{"formula": "single-layer InSe in contact with Sc (0001)", "xc": "r2SCAN+rVV10 with HSE06 band edges", "remark": "the sheet didn't stay whole; this method failed a lab check: a barrier's change between two contacts, against spectra", "n-type Schottky barrier [eV]": 0.941, "p-type Schottky barrier [eV]": 1.47}
{"formula": "orthorhombic Sr₂Sn (100)/cubic SiGe (110) interface", "xc": "r2SCAN+rVV10 with HSE06 band edges", "valence band discontinuity ΔE_v (positive if higher in Sr₂Sn) [eV]": -0.0202, "conduction band discontinuity ΔE_c (positive if higher in Sr₂Sn) [eV]": -0.501}
{"formula": "Pm-3m YbPd(110) on Fd-3m Ge(110)", "xc": "r2SCAN+rVV10", "shortest interfacial contact distance [Å]": 2.59, "interfacial dipole energy [eV]": -1.66}
{"formula": "bcc Mo (111)/fcc Cu (111) stack", "xc": "r2SCAN+rVV10", "interfacial work of separation [J/m2]": 3.49, "shortest interfacial contact distance [Å]": 2.38, "contact potential difference Φ(Mo) − Φ(Cu) [eV]": -0.947}
{"formula": "fcc Cu (111)/rhombohedral InSe (0001) stack", "xc": "r2SCAN+rVV10", "shortest interfacial contact distance [Å]": 2.42, "interfacial dipole energy [eV]": 0.272}
{"formula": "TiO₂ (101) (I4₁/amd)/monoclinic SrBi₂O₄ (100) stack", "xc": "r2SCAN+rVV10", "interfacial work of separation [J/m2]": 0.535, "shortest interfacial contact distance [Å]": 1.79, "interfacial dipole energy [eV]": 1.97}
{"formula": "rhombohedral Ba₃Nb₂O₈ (01-12)/tetragonal BaTiO₃ (100) stack", "xc": "r2SCAN+rVV10", "interfacial work of separation [J/m2]": 1.32, "shortest interfacial contact distance [Å]": 1.87, "interfacial dipole energy [eV]": -1.18}
{"formula": "orthorhombic Pb₂OClF (010) covered by cubic LaTe (100)", "xc": "r2SCAN+rVV10 with HSE06 band edges", "remark": "this method failed a lab check: a barrier's change between two metals on one substrate", "n-type Schottky barrier [eV]": -0.133, "p-type Schottky barrier [eV]": 3.47}
{"formula": "hexagonal Tb (0001)/orthorhombic Zn₂SnO₄ (011) [spinel (111)] stack, coincidence cell 2", "xc": "r2SCAN+rVV10", "shortest interfacial contact distance [Å]": 2.14, "interfacial dipole energy [eV]": -2.92}
{"formula": "GaSb–GaAsSb (Sb fraction 0.6875) heterointerface (substrate: GaSb(001))", "xc": "HSE06 + SOC", "conduction band discontinuity ΔE_c (positive if higher in GaAs₀.₃₁₂₅Sb₀.₆₈₇₅) [eV]": -0.321, "valence band discontinuity ΔE_v (positive if higher in GaSb) [eV]": 0.0327, "computed energy gap of GaSb [eV]": 0.589, "computed energy gap of GaAs₀.₃₁₂₅Sb₀.₆₈₇₅ [eV]": 0.300}
{"formula": "SrHf₀.₅Sn₀.₅O₃–Sr₀.₅Pb₀.₅HfO₃ heterointerface (substrate: Sr₀.₅Pb₀.₅HfO₃(001))", "xc": "a dielectric-dependent hybrid + SOC", "valence band discontinuity ΔE_v (positive if higher in SrHf₀.₅Sn₀.₅O₃) [eV]": -1.35, "computed energy gap of SrHf₀.₅Sn₀.₅O₃ [eV]": 6.62, "computed energy gap of Sr₀.₅Pb₀.₅HfO₃ [eV]": 4.27}
{"formula": "PbFCl-type BaHCl (001) covered by rock-salt ThSe (100)", "xc": "r2SCAN+rVV10 with HSE06 band edges", "remark": "this method failed a lab check: a barrier's change between two metals on one substrate", "n-type Schottky barrier [eV]": 0.498, "p-type Schottky barrier [eV]": 3.94}
{"formula": "HfO₂ (010) (Pbca) covered by hexagonal Zr (10-10), coincidence cell 2", "xc": "r2SCAN+rVV10 with HSE06 band edges", "remark": "this method failed a lab check: a barrier's change between two metals on one substrate", "n-type Schottky barrier [eV]": 0.888, "p-type Schottky barrier [eV]": 5.12}
{"formula": "2D heterostructure ScOBr/WSe₂", "xc": "r2SCAN+rVV10 with HSE06 band edges", "remark": "this method failed a lab check: barrier for holes", "valence band discontinuity ΔE_v (positive if higher in WSe₂) [eV]": 2.90}
{"formula": "hexagonal CdS (0001)B/cubic PbS (111) interface, coincidence cell 2", "xc": "r2SCAN+rVV10 with HSE06 band edges", "valence band discontinuity ΔE_v (positive if higher in CdS) [eV]": -1.21, "conduction band discontinuity ΔE_c (positive if higher in CdS) [eV]": 0.541}
{"formula": "I4/mmm La2BiO2(101) on Cmcm NiB(110), fit 4", "xc": "r2SCAN+rVV10", "interfacial work of separation [J/m2]": 1.79, "shortest interfacial contact distance [Å]": 1.92, "contact potential difference Φ(La₂BiO₂) − Φ(NiB) [eV]": -2.88}
{"formula": "tetragonal MnF₂ (100)/monoclinic Nb₂O₅ (001) stack", "xc": "r2SCAN+rVV10", "interfacial work of separation [J/m2]": 0.592, "shortest interfacial contact distance [Å]": 2.03, "interfacial dipole energy [eV]": -0.321}
{"formula": "AlTaO4", "sg": "Pbcn", "xc": "an optimally tuned hybrid with spin-orbit coupling", "computed E_g [eV]": 5.7}
{"formula": "In₀.₃₇₅Al₀.₅Ga₀.₁₂₅Sb–AlAsSb (Sb fraction 0.9375) heterointerface (substrate: GaSb(001))", "xc": "HSE06 + SOC", "conduction band discontinuity ΔE_c (positive if higher in AlAs₀.₀₆₂₅Sb₀.₉₃₇₅) [eV]": 0.0536, "valence band discontinuity ΔE_v (positive if higher in In₀.₃₇₅Al₀.₅Ga₀.₁₂₅Sb) [eV]": 0.375, "computed energy gap of In₀.₃₇₅Al₀.₅Ga₀.₁₂₅Sb [eV]": 1.07, "computed energy gap of AlAs₀.₀₆₂₅Sb₀.₉₃₇₅ [eV]": 1.50}
{"formula": "single-layer GaSe in contact with Sc (0001)", "xc": "r2SCAN+rVV10", "remark": "the sheet didn't stay whole", "unrelaxed work of separation W_sep [J/m2]": 4.68, "equilibrium interlayer distance d_eq [Å]": 1.98, "work function Φ of the contact [eV]": 3.69, "vacuum level (VL) shift due to the added sheet [eV]": 1.18}
{"formula": "tetragonal Dy₂O₂Te (103)/monoclinic MgGeO₃ (110) stack", "xc": "r2SCAN+rVV10", "interfacial work of separation [J/m2]": 1.31, "shortest interfacial contact distance [Å]": 1.99, "interfacial dipole energy [eV]": -0.111}
{"formula": "monolayer WS2 on Rh(111)", "xc": "r2SCAN+rVV10", "unrelaxed work of separation W_sep [J/m2]": 1.30, "equilibrium interlayer distance d_eq [Å]": 2.28, "work function Φ of the contact [eV]": 5.28, "vacuum level (VL) shift due to the added sheet [eV]": -0.526}
{"formula": "P4/mmm MnPt(001) on P-4m2 AlInP2(001) [zincblende (100)]", "xc": "r2SCAN+rVV10", "shortest interfacial contact distance [Å]": 2.39}
{"formula": "CdMgS (Cd fraction 0.3125)–In₀.₀₆₂₅Al₀.₄₃₇₅Ga₀.₅As heterointerface (substrate: Ge(110))", "xc": "HSE06 + SOC", "valence band discontinuity ΔE_v (positive if higher in Cd₀.₃₁₂₅Mg₀.₆₈₇₅S) [eV]": -2.00, "computed energy gap of Cd₀.₃₁₂₅Mg₀.₆₈₇₅S [eV]": 3.52, "computed energy gap of In₀.₀₆₂₅Al₀.₄₃₇₅Ga₀.₅As [eV]": 1.85}
{"formula": "P6/mmm TiB2(10-11) on C2/c Ba2ZnO3(001)", "xc": "r2SCAN+rVV10", "remark": "this method failed a lab check: work of separation", "interfacial work of separation [J/m2]": 1.51}
{"formula": "Pnnm OsAs2(101) on P42/mnm TiO2(110)", "xc": "r2SCAN+rVV10 with HSE06 band edges", "valence band discontinuity ΔE_v (positive if higher in OsAs₂) [eV]": 2.71, "conduction band discontinuity ΔE_c (positive if higher in OsAs₂) [eV]": 0.590}
{"formula": "trigonal BaMg₂As₂ (0001)/rhombohedral BaTiO₃ (11-20) interface", "xc": "r2SCAN+rVV10 with HSE06 band edges", "valence band discontinuity ΔE_v (positive if higher in BaMg₂As₂) [eV]": 3.24, "conduction band discontinuity ΔE_c (positive if higher in BaMg₂As₂) [eV]": 1.15}
{"formula": "Cmcm TiSi2(021) on Cmcm CaPtO3(110)", "xc": "r2SCAN+rVV10", "shortest interfacial contact distance [Å]": 1.66, "interfacial dipole energy [eV]": -1.01}
{"formula": "A15 Nb₃Te (100)/orthorhombic Y₃TaO₇ (010) stack", "xc": "r2SCAN+rVV10", "remark": "this method failed a lab check: work of separation", "interfacial work of separation [J/m2]": 1.45}
{"formula": "tetragonal NbO₂ (100) covered by α2-Ti₃Al (10-10)", "xc": "r2SCAN+rVV10 with HSE06 band edges", "remark": "this method failed a lab check: a barrier's change between two metals on one substrate", "n-type Schottky barrier [eV]": 0.457, "p-type Schottky barrier [eV]": 1.06}
{"formula": "2D heterostructure LaOBr/PtO₂", "xc": "r2SCAN+rVV10", "binding energy E_b [meV/Å²]": 13.0, "van der Waals gap [Å]": 3.02, "interface dipole potential step [eV]": -0.114}
{"formula": "orthorhombic perovskite-structured SrHfO₃ (001)–V (110) interface", "xc": "r2SCAN+rVV10 with HSE06 band edges", "n-type Schottky barrier [eV]": 1.06}